Compound  Space group  System  Functional  Remark  Result
corundum (Al2O3)  -  Pt at an interstitial site, in the lowest form on its migration path  PBEsol  a rival form or path lies close; the supercell may bias an open shell's anisotropy; not checked against measurements  P_min (q = +2, E_F at VBM), lowest principal value of the elastic dipole tensor P_ij (P > 0 for expansion) 20.5 eV; elastic dipole tensor, middle principal component, q = +2, E_F at VBM, positive if the defect expands the lattice 24.6 eV; largest principal elastic dipole component, q = +2, Fermi level referenced to and set at the VBM (positive sign for lattice dilation) 53.9 eV
GaN  -  Fe atom occupying a Ga lattice site adjacent to Be at an interstitial site, in its lowest form at each charge  r²SCAN  not checked against measurements  P_min (q = +2, E_F at VBM), lowest principal value of the elastic dipole tensor P_ij (P > 0 for expansion) 9.4 eV; elastic dipole tensor, middle principal component, q = +2, E_F at VBM, positive if the defect expands the lattice 9.9 eV; largest principal elastic dipole component, q = +2, Fermi level referenced to and set at the VBM (positive sign for lattice dilation) 11.3 eV
BN  F-43m  C on N's site next to S on N's site, in its lowest form at each charge  HSE06  not checked against measurements  algebraically smallest eigenvalue of P_ij, the elastic dipole tensor, in the 0 charge state (positive if the crystal expands) 26.7 eV; P_2 (q = 0), elastic dipole tensor eigenvalue with P_1 ≤ P_2 ≤ P_3 (positive for expansion) 27.4 eV; maximum eigenvalue of the elastic dipole tensor P_ij for q = 0 (positive = expansive) 27.7 eV
C-type Sc2O3  -  F atom occupying an O lattice site adjacent to an O vacancy, in the lowest form on its migration path  HSE06  a rival form or path lies close; not checked against measurements  P_min (q = +1, E_F at VBM), lowest principal value of the elastic dipole tensor P_ij (P > 0 for expansion) -0.7 eV; elastic dipole tensor, middle principal component, q = +1, E_F at VBM, positive if the defect expands the lattice 1.2 eV; largest principal elastic dipole component, q = +1, Fermi level referenced to and set at the VBM (positive sign for lattice dilation) 2.2 eV